HSE06 predicts that As substituting for Se in TaPtSe2Te2 [P-3m1] (1 in 8) has a density of states within about 0.4 eV of the Fermi level of 0.307 states/eV per atom.
HSE06 predicts that the Cd_Sc defect in hexagonal ScSH [#187] (1 in 8) (remark: doubtful) has a net spin moment of the cell of 0.250 μB and a largest spin moment on one atom of 0.022 μB.
MS0 predicts that monoclinic copper mercury indium selenide CuHg₂InSe₄ [#8] (remark: doubtful: it includes the strain energy of another functional's geometry) has a formation energy of -0.30 eV per atom.
PBEsol gives V substituting for Sb in SnSb2Te4 [R-3m] (1 in 8) a largest spin moment on one atom of 2.807 μB.
PBEsol predicts that a (001) slab of baryte-type CsMnO₄ (7.9 Å film) has an electron affinity of 5.01 eV.
r²SCAN gives a (110) film of La₂AgCu intermetallic (about 8 Å thick, with Au for the outermost Ag) a work function of 2.92 eV.
HSE06 predicts that the F_O defect (site 1 of 2) in monoclinic sodium cobalt nickel oxide NaCoNi₂O₆ [#12] (1 in 30) has a lattice constant a of 4.801 Å, a lattice constant b of 8.322 Å, a lattice constant c of 5.897 Å, a mean distance from the doped site to its 3 nearest neighbours of 2.021 Å and a change in volume per atom of 0.610 %.
PBEsol predicts that a neutral Pt vacancy in Fe3CoPtNi3 [Fmmm] (32-atom cell, from the pure elements) has a formation energy of 2.49 eV.
PBEsol gives the neutral Bᵢ defect in monoclinic Sr₂Pd₂Zn₃ intermetallic [#12] (28-atom cell) a density of states within about 0.4 eV of the Fermi level of 0.438 states/eV per atom.
HSE06 gives the Pb_In defect (next to 4 As) in orthorhombic In₃Ga₃As₅Sb [#25] (1 in 6) a computed gap between filled and empty levels of 0.000 eV.
r²SCAN predicts that Co8NiPt2 [Cm] has a density of states within about 0.4 eV of the Fermi level of 0.841 states/eV per atom, a spin polarisation near the Fermi level of -69.93 %, a largest spin moment on one atom of 2.054 μB and an energy of mixing from Co8Ni3 and Co8Pt3 in the C2/m structure of 2.440 meV/atom.
LDA predicts that the Br_S defect (site 3 of 7) in trigonal TaMo₃S₇Se [#156] (1 in 28) (remark: doubtful: it includes the strain energy of another functional's geometry) has a substitution energy of -0.33 eV.
r2SCAN+SOC predicts that the neutral Cᵢ defect in monoclinic Y₆Si₂PTe₃ [#12] (36-atom cell, from the pure elements) (remark: doubtful: it includes the strain energy of another functional's geometry) has a formation energy of 2.09 eV.
PET-OMAD-S (machine-learned potential) gives orthorhombic titanium cobalt phosphide TiCoP [#62] a volume of 11.8 Å³ per atom.
mBEEF predicts that a (001) slab of orthorhombic bismuth rhodium oxide BiRhO₃ [#62] (10.6 Å film) has a computed smallest direct gap of 0.684 eV.
PBEsol predicts that a (110) film of ScAuAg intermetallic (about 7 Å thick, with Pd for the outermost Ag) has a work function of 3.96 eV.
HSE06 gives a (101̄0) slab of hexagonal Sc₂ZrAl₆ intermetallic [#191] (19.9 Å film) a density of states within about 0.2 eV of the Fermi level of 0.348 states/eV per atom.
LDA predicts that a (112̄0) slab of rhombohedral SrPdNiZn intermetallic [#160] (4.3 Å film) has a work function of 3.57 eV.
PBEsol predicts that a (010) slab of orthorhombic TeSe [#19] (6.6 Å film) has an electron affinity of 4.18 eV.
r²SCAN predicts that the neutral Nᵢ defect in trigonal scandium indium aluminum nitride ScInAlN₃ [#156] (48-atom cell) has a largest shift of a host atom of 0.740 Å.
MACE-MPA-0 (machine-learned potential) predicts that Ge substituting for Al in Ag2ZnAlTe4 [I-4] (1 in 4) has a substitution energy of 0.84 eV.
r²SCAN gives a (100) slab of orthorhombic TiPt₅ intermetallic [#65] (9.7 Å film) a density of states within about 0.2 eV of the Fermi level of 0.754 states/eV per atom.
r2SCAN+SOC gives the Si_Sb defect (8-fold site) in orthorhombic calcium zinc antimonide CaZn₂Sb₂ [#38] (1 in 12) (remark: doubtful: it includes the strain energy of another functional's geometry) a substitution energy of 1.02 eV.
r²SCAN gives monoclinic Mo₂SeTe₃ [#10] (remark: doubtful: it includes the strain energy of another functional's geometry) a formation energy of -0.40 eV per atom.
HSE06 gives a (100) film of TiCo₂Al₂ intermetallic (about 11 Å thick) a density of states within about 0.2 eV of the Fermi level of 0.281 states/eV per atom, a spin polarisation near the Fermi level of 40.15 % and a largest spin moment on one atom of 1.773 μB.
r2SCAN+SOC gives the Pt_Au defect (site 3 of 3) in orthorhombic barium silver gold antimonide Ba₂AgAu₄Sb₃ [#21] (1 in 12) (remark: doubtful: it includes the strain energy of another functional's geometry) a substitution energy of -0.44 eV.
HISS predicts that a (101̄0) slab of hexagonal IrGa₂ intermetallic [#189] (6.1 Å film) (remark: doubtful) has a density of states within about 0.2 eV of the Fermi level of 0.416 states/eV per atom.
AM05 gives the neutral V_Ag defect in rhombohedral Sc₄AuAg₂In intermetallic [#166] (32-atom cell, from the pure elements) (remark: doubtful: it includes the strain energy of another functional's geometry) a formation energy of 1.62 eV.
HSE06 gives a neutral Ru interstitial in Y3Ru3Zn8 [C2/m] (28-atom cell, from the pure elements) (remark: doubtful: it includes the strain energy of another functional's geometry) a formation energy of 0.92 eV.
r²SCAN predicts that triclinic K₃Na₃Pt₃SbTe₅ [#1] (far pair) has a net spin moment of the cell of 2 μB and a largest spin moment on one atom of 0.247 μB.
r²SCAN predicts that a (110) slab of cubic LaYRuPd intermetallic [#216] (7.4 Å film) has a mean distance to the nearest neighbour of 2.866 Å, a distance between the film's outermost nuclei of 5.415 Å and a shortest distance between two atoms of 2.689 Å.
PBEsol predicts that a neutral In vacancy (site 1 of 3) in In5Sn2 [C2/m] (28-atom cell) has a density of states within about 0.4 eV of the Fermi level of 0.468 states/eV per atom.